Q: What does HSE06 give for Zn_Hf point defect close to the interface of amorphous HfO2 on amorphous InGa3Zn2O8 (0.1 Å into the amorphous InGa3Zn2O8 from interface 1, at a site bonded to 6 O) (remark: one site in one model; the glass itself may hold the carrier; includes a wider rearrangement of the stack; involves a charge at which the stack's own anions bond to each other; not converged with the cell's size; this method missed its lab check; includes rebonding)?
A: The ΔQ between the relaxed geometries of charge states +2 and +1 is 8.8 amu^½ Å.

Task: estimate the DD-PBE0 on r2SCAN geometries result for an extra Mg atom in amorphous Y2O3 (charge +2, Fermi level at mid-gap, mean over cells' lowest sites) (remark: not checked against measurements; a learned potential made the glass).
Answer: solution energy relative to an isolated Mg atom -4.78 eV